r2SCAN run on tetragonal P₂SeS₄ in I4̄ finished: formation energy per atom = -0.1 eV atom⁻¹
r2SCAN run on orthorhombic TaSr₂P₂ in Pmmn finished: net spin moment = 0.0 μB per atom